First-principles data

r²SCAN+rVV10 gives neutral Ge_{Ni} in cubic ZnNiCoGe (No. 216) (32-atom cell, from the pure elements) (remark: doubtful: it includes the strain energy of another functional's geometry) a defect formation energy of 3.23 eV.
PBEsol predicts that a (100) surface slab of Co2IrHf2 (about 10 Å thick (on the ordered crystal's own axes)) has a net moment of 0.19 μB per atom.
PBEsol predicts that monoclinic In2Ag4Cu2Au (No. 8) has a density of states within about 0.4 eV of the Fermi level of 0.286 states/eV per atom, a highest zone-centre vibration of the computed cell of 168.7 cm⁻¹ and an energy of mixing from AuAg6In2 and AuCu6In2 in the C2/m structure of 35.57 meV/atom.
WC gives tetragonal Al3Ni2Nb (110) (No. 123) (8.1 Å film) a density of states within about 0.2 eV of the Fermi level of 0.639 states/eV per atom.
PBEsol predicts that the (311) surface of CrIr3 (Pm-3m) (6.8 Å film) has a net moment of 0.42 μB per atom.
PBEsol predicts that the (110) surface of Zr2AgIn (P4/mmm) (4.4 Å film) has a surface energy of 1.54 J/m².
r²SCAN+rVV10 predicts that neutral Ca_{i} in hexagonal SnPd2Ca (No. 194) (32-atom cell) has a density of states within about 0.4 eV of the Fermi level of 0.433 states/eV per atom.
PET-OMat-S (machine-learned potential) gives tetragonal Sr4Sb2N (No. 139) an energy of formation of -0.91 eV per atom.
MACE-MPA-0 (machine-learned potential) gives rhombohedral Pd2Cr2C (No. 166) an elastic constant C44 of 58.79 GPa, a Poisson's ratio (Hill average) of 0.316, a longitudinal speed of sound in a polycrystal of 5.278 km/s, a transverse speed of sound in a polycrystal of 2.736 km/s and an elastic Debye temperature of 397.4 K.
HSEsol gives rhombohedral BiIn5Au6 (No. 155) a volume of 22.2 Å³ per atom.
PET-OMat-S (machine-learned potential) gives In10AlGaP12 (Cm) an energy of formation of -0.27 eV per atom.
HISS+SOC gives a 2D sheet of monoclinic CuSe2Cl (No. 14) (5 layers) an ionization potential of 6.81 eV.